Simulation summary

We ran r²SCAN + T-matrix and Boltzmann transport on Mo on Si's site in 4H-SiC (P63mc) (4H polytype, quasi-cubic (k) Si site, neutral, 2 unpaired electrons, 1e20 defects/cm³, 300 K, relaxation-time approximation) (remark: this method missed its lab check; leaves out scattering by the defect's spin or reorientation) and found that its phonon frequency f_50 at 50% of the accumulated κph is 2.6 THz and its mean free path below which phonons carry 50% of the heat is 1100 nm.